Simulation summary

[DFT (r2SCAN)] Fe-Pd compound FePd₂ (space group Pnma, #62): modulus of elasticity in shear = 55 GPa, Young's modulus of elasticity = 151 GPa
[DFT (r2SCAN)] La-Rh-Bi compound La₂Rh₃Bi₂ (space group I2₁3, #199): modulus of elasticity in shear = 27 GPa, Young's modulus of elasticity = 72 GPa
[r2SCAN+rVV10] BSe (space group R-3m, #166): modulus of elasticity in shear = 40 GPa, Young's modulus of elasticity = 95 GPa
[DFT (r2SCAN)] strontium erbium ruthenium oxide (Sr₃Er₂Ru₁₂O₃₆) (space group R-3m, #166): modulus of elasticity in shear = 47 GPa, Young's modulus of elasticity = 124 GPa
[DFT (r2SCAN)] Fe-Ga compound FeGa (space group P4/mmm, #123): modulus of elasticity in shear = 75 GPa, Young's modulus of elasticity = 191 GPa
[DFT (r2SCAN)] calcium palladium telluride (Ca₂PdTe) (space group Cmcm, #63): modulus of elasticity in shear = 20 GPa, Young's modulus of elasticity = 50 GPa
[DFT (r2SCAN)] Ba₂Mn₂Ni₄BeSiAs₄ (space group I4/mmm, #139): modulus of elasticity in shear = 37 GPa, Young's modulus of elasticity = 95 GPa
[DFT (LDA)] β-Ca₂SiO₄: modulus of elasticity in shear = 60 GPa, Young's modulus of elasticity = 155 GPa [experiment: Ca2SiO4 (phase not stated): Young's modulus = 140 GPa]
[DFT (r2SCAN)] barium chromium ruthenium oxide (Ba₂CrRuO₆) (space group P6₃mc, #186): modulus of elasticity in shear = 70 GPa, Young's modulus of elasticity = 177 GPa
[DFT (r2SCAN)] ThFeSi (space group I41md): modulus of elasticity in shear = 45 GPa, Young's modulus of elasticity = 117 GPa
[DFT (r2SCAN)] Sc-Ti-Al compound ScTi₄Al₁₅ (space group I4/m, #87): modulus of elasticity in shear = 91.5 GPa, Young's modulus of elasticity = 215 GPa
[r2SCAN+U+rVV10] α-SnO: modulus of elasticity in shear = 29.8 GPa, Young's modulus of elasticity = 73.6 GPa
[r2SCAN+rVV10] SiB₂O₅ (space group R32, #155): modulus of elasticity in shear = 18 GPa, Young's modulus of elasticity = 43 GPa
[DFT (r2SCAN)] Lu-Fe-Ga compound LuFe₆Ga₆ (space group Immm, #71): modulus of elasticity in shear = 73 GPa, Young's modulus of elasticity = 185 GPa
[DFT (r2SCAN)] lithium platinum oxide (Li₂PtO₂) (space group Immm, #71): modulus of elasticity in shear = 48 GPa, Young's modulus of elasticity = 124 GPa
[DFT (r2SCAN)] Th2TaOs5O2 (space group I4/mmm): modulus of elasticity in shear = 40 GPa, Young's modulus of elasticity = 113 GPa